formula	symmetry	theory	specific surface energy [J m-2]
Co₆CrTi₃Si₂ (112̄0)	P3m1	r²SCAN	2.5
Au₂CrV₄Nb (112)	P4̄m2	r²SCAN	2.2
AlGaZnSe₄ (101)	I4̄	r2SCAN+rVV10	0.6
NaAsSe₂ (110)	Pc	r2SCAN+rVV10	0.3